Computed values

According to DFT-PBEsol, MgBi4O8 (P-1) (-2% biaxial strain in the (001) plane) (remark: without LO-TO splitting) has a highest optical phonon frequency at Γ of 540 cm^-1. According to DFT-r2SCAN, BaPdZn2Si (I4mm, no. 107) (remark: without LO-TO splitting) has a highest optical phonon frequency at Γ of 268 cm^-1. At the DFT-PBEsol level, Ge4C (C2/m, no. 12) (remark: without LO-TO splitting) shows a highest optical phonon frequency at Γ of 646 cm^-1. At the DFT-PBEsol level, Ge7S2Se2Te3 (C2/m, no. 12) (remark: without LO-TO splitting) shows a highest optical phonon frequency at Γ of 198 cm^-1. According to SevenNet-l3i5 (machine-learned potential), Y2ScIn2 (Immm, no. 71) (remark: doubtful: it relaxed to a cell whose proportions differ from the given one's by over 8%; without LO-TO splitting) has a highest optical phonon frequency at Γ of 154 cm^-1. According to PET-OMat-S (machine-learned potential), Zr5Mo (C2/m, no. 12) (+2.4% biaxial strain in the (001) plane) (remark: without LO-TO splitting) has a highest optical phonon frequency at Γ of 178 cm^-1. At the r2SCAN+D3(BJ)-ATM level, Cs3Rb2AuSb2 (R-3m, no. 166) (remark: without LO-TO splitting) shows a highest optical phonon frequency at Γ of 165 cm^-1. According to r2SCAN+D4, BaCdOSe (P63mc, no. 186) (+1.5% biaxial strain in the (0001) plane, other dimensions held) (remark: without LO-TO splitting) has a highest optical phonon frequency at Γ of 505 cm^-1. According to SevenNet-0 (machine-learned potential), Ir3Au (R-3m) (-1% biaxial strain in the (0001) plane) (remark: without LO-TO splitting) has a highest optical phonon frequency at Γ of 131 cm^-1. At the GFN1-xTB (tight binding) level, SiGe4C (P3m1, no. 156) (+2.25% uniaxial strain along [1-100]) (remark: without LO-TO splitting) shows a highest optical phonon frequency at Γ of 536 cm^-1. According to DFT-r2SCAN, orthorhombic PtSi (Pnma) (remark: without LO-TO splitting) has a highest optical phonon frequency at Γ of 411 cm^-1. At the SG4 level, ordered Cd0.5Zn0.5Se (Pmc21, no. 26) (remark: without LO-TO splitting) shows a highest optical phonon frequency at Γ of 219 cm^-1.